DFT results

Formula & Space group & Theory & Result \\
\hline
MnCu4ZnGaSn & P4/mmm & MACE-MPA-0 (machine-learned potential) & heat of formation 0.0 eV/atom \\
CoIrGeSi3 & R3m & HSE12+SOC & calculated energy gap 0.0 eV \\
Sr2Ir & I4/mcm & r2SCAN meta-GGA & heat of formation -0.1 eV/atom \\
Sr4Bi3SbO14 & C2/m & SevenNet-l3i5 (machine-learned potential) & heat of formation -1.8 eV/atom \\